Calculated properties

Calculations on Pb₂CdF₆ [I4/mmm] with optB86b-vdW yield a formation energy from the elements of -2.38 eV atom⁻¹. With r²SCAN, we obtain for ordered ScGa₀.₅Al₀.₅ [Fm-3m] a crystal density of 4.10 g/cm^3, a formation energy ΔE_cp relative to the most competing phases of 68 meV atom⁻¹, an atomisation energy per atom of 4.15 eV atom⁻¹ and a total DOS at the Fermi energy of 0.38 per eV per atom. With HSE, we obtain for RbSbS₂ [C2/c] a calculated band-gap energy of 2.50 eV. With r²SCAN, we obtain for LiBaMg [Imma] a crystal density of 2.68 g/cm^3, a formation energy ΔE_cp relative to the most competing phases of 22 meV atom⁻¹, an atomisation energy per atom of 1.80 eV atom⁻¹ and a total DOS at the Fermi energy of 1.08 per eV per atom. Calculations on cubic perovskite SrTcO₃ with r²SCAN yield a formation energy from the elements of -2.42 eV atom⁻¹. As measured, MgGeO3 (phase not stated) has a formation enthalpy of -1208.3 kJ/mol (298 K). With r²SCAN, we obtain for post-perovskite magnesium metagermanate [Cmcm] a formation energy from the elements of -2.21 eV atom⁻¹. Calculations on SrMn₂O₄ [Ama2] (double counting: following, kelvin: 1200) with PBEsol+DMFT at 1200 K yield a magnetic-ion contribution to the states at the poorer edge of the DMFT gap (0 if there is no gap or a wide band sets it) of 65 %. Calculations on CsNpO₄ [Cmcm] with GGA-PBE yield a mean atomic volume of 20.5 A^3/atom. Calculations on CsRhSn₂S₆ [P-31m] with GGA-PBE yield a formation energy from the elements of -0.70 eV atom⁻¹. With r²SCAN, we obtain for CaCo₂RuB₂ [Cmmm] (no spin) a crystal density of 6.78 g/cm^3, an atomisation energy per atom of 5.27 eV atom⁻¹ and a total DOS at the Fermi energy of 0.555 per eV per atom. With r²SCAN, we obtain for RbKS [Pnma] a magnetic moment per atom of 0.00 μB per atom. With r²SCAN, we obtain for CsNiTaSe₃ [Cmcm] (no spin) a crystal density of 6.85 g/cm^3, an atomisation energy per atom of 4.40 eV atom⁻¹ and a total DOS at the Fermi energy of 0.26 per eV per atom. With r²SCAN+rVV10, we obtain for NaNiAsO₄ [R-3] a formation energy from the elements of -1.58 eV atom⁻¹. Calculations on Sc₃SnB₄ [Pmmm] with GGA-PBE yield a formation energy from the elements of -0.66 eV atom⁻¹. Calculations on Rb2CO2(C2O4) [P2/m] with r²SCAN yield a mean atomic volume of 16.5 A^3/atom. With r²SCAN, we obtain for iron phosphate (FePO₄) [P6₄22] a calculated minimum direct band gap of 2.52 eV. With HSE, we obtain for hexagonal ZrP [P63/mmc] a calculated band-gap energy of 0.00 eV. Calculations on Li₂MgSnSe₄ [Pmn2₁] with r²SCAN+rVV10 yield a formation energy from the elements of -1.09 eV atom⁻¹. Calculations on KAu₂P₃ [C2/c] with r²SCAN+rVV10 yield a crystal density of 6.78 g/cm^3, a formation energy ΔE_cp relative to the most competing phases of -7 meV atom⁻¹ and an atomisation energy per atom of 3.54 eV atom⁻¹. Calculations on Pt₉B [R3m] with GGA-PBE yield a mean atomic volume of 14.8 A^3/atom. Calculations on AgBSeS [I2₁2₁2₁] with r²SCANh yield a mean atomic volume of 17.5 A^3/atom. With GGA-PBE, we obtain for NiAs₂O₆ [P-31m] a mean atomic volume of 10.1 A^3/atom. With GGA-PBE, we obtain for Ni₂Ga [Pnma] (no spin) a formation energy from the elements of -0.34 eV atom⁻¹. When MnS (α, Fm-3m) is measured, the formation enthalpy is -49.5 kcal/mol (298 K). With r²SCAN+rVV10, we obtain for MnS [P63/mmc] a formation energy from the elements of -1.11 eV atom⁻¹. Calculations on Ba₃Tl₂Pb₇ [C2/m] with r²SCAN yield a crystal density of 9.21 g/cm^3, a formation energy ΔE_cp relative to the most competing phases of 17 meV atom⁻¹, an atomisation energy per atom of 2.97 eV atom⁻¹ and a total DOS at the Fermi energy of 0.43 per eV per atom. Calculations on Zr₅GaGe₃ [Cmcm] with r²SCAN yield a formation energy from the elements of -0.81 eV atom⁻¹. With GGA-PBE, we obtain for Zr₃Rh₃AlSn₂ [P-62m] a crystal density of 8.40 g/cm^3, a formation energy ΔE_cp relative to the most competing phases of 128 meV atom⁻¹, an atomisation energy per atom of 5.75 eV atom⁻¹ and a total DOS at the Fermi energy of 0.93 per eV per atom. With r²SCAN, we obtain for Fe3CoAl2 [P-3m1] a magnetic moment per atom of 1.33 μB per atom. Calculations on CaCo₂Ge₂ [I4/mmm] with r²SCAN yield a crystal density of 6.32 g/cm^3, an atomisation energy per atom of 4.26 eV atom⁻¹ and a total DOS at the Fermi energy of 0.33 per eV per atom. Calculations on hafnium silicate (HfSiO₄) [I4₁/amd] with an optimally tuned hybrid (PBE-based, with a spin-orbit correction) yield a calculated E_g^dir − E_g (optimally tuned hybrid) of 0.40 eV. With GGA-PBE, we obtain for LaGdSc₂O₆ [Pmc2₁] a mean atomic volume of 13.2 A^3/atom. With r²SCAN+rVV10, we obtain for Na2PoI6 [P-31m] a calculated band-gap energy of 1.85 eV.